{"compound": "adsorbate-free Cu(100)", "system": "surface Cu atom (bonded to 8 Cu, and to N of the adsorbate; level with the adsorbate-free surface's top heavy atom; one of 4 alike) beside reacted NF3 (split into FN (on Cu) and 2 × F (on Cu)), coverage = 0.99/nm2", "method": "PBEsol ΔSCF on r2SCAN+rVV10 geometries", "remark": "its lab check passed, but had no case like this; other products may be lower", "Cu 2p3/2 core-level binding energy (CLBE, Fermi-level reference, aligned to one measured peak) [eV]": 932.52, "XPS chemical shift of Cu 2p3/2 from the substrate component [eV]": -0.29}